Computed values

Compound  Symmetry  System  Theory  net magnetization [μB/atom]
rhombohedral V2Li2O3Te3  R3  -  GGA-PBEsol  0.39
hexagonal VY2N2O2  P-6m2  at a pressure of 2.5 GPa  r²SCAN  0.14
trigonal Al2NiCo  P3m1  -  GGA-PBEsol  0.31
Fe6PtNi  P4/mmm  -1.5% biaxial strain in the (110) plane  GGA-PBEsol  2.11